Calculated properties

With r2SCAN meta-GGA, we obtain for a near-interface Si dangling bond backed by three Si, SiO2 on Si(001), model 3 (0.8 Å into the Si from interface 2, total charge 0, reaction: Si• + HCl → Si-Cl + H) (remark: one path at one site in one model; the start was held apart, and is no minimum; the released atom ends up bonded, not free; may include a change elsewhere in the stack; only H's modes are counted; not checked against measurements) a change in forward barrier height due to zero-point energy, for hydrogen of -0.097 eV, a ZPE correction to E_a,fwd with D in place of H of -0.068 eV, a zero-point energy correction to the reverse barrier for hydrogen of -0.055 eV, a ZPE correction to the reverse activation energy (D) of -0.039 eV, a ΔZPE of reaction for H of -0.041 eV and a zero-point energy contribution to ΔE of reaction, with deuterium of -0.029 eV.